Calculated properties

According to LDA on r²SCAN+rVV10 geometries, a ferroelectric Pca2_1 Hf0.5Zr0.5O2(111) film sandwiched between Ru(0001) electrodes under short-circuit conditions (6 cation planes thick, ordered alloy, hcp Ru strained to fit the film, abrupt single-domain model, polarization counted from cubic fluorite, with La in place of all the outermost cations and 1/2 O removed for each outermost cation at its top interface) (remark: not checked against measurements) has a ΦBn(P↑) − ΦBn(P↓), averaged over both interfaces of -0.22 eV and an up-polarity energy with respect to down polarity of -0.18 J m-2.

According to PBEsol on r²SCAN+rVV10 geometries, a ferroelectric Pca2_1 Hf0.5Zr0.5O2(001) film sandwiched between W(110) electrodes under short-circuit conditions (8 cation planes thick, ordered alloy, bcc W strained to fit the film, abrupt single-domain model, polarization counted from cubic fluorite, with 1/2 O removed for each outermost cation at its top interface) (remark: not checked against measurements) has a ΦBn(P↑) − ΦBn(P↓), averaged over both interfaces of -0.42 eV and an up-polarity energy with respect to down polarity of 0.19 J m-2.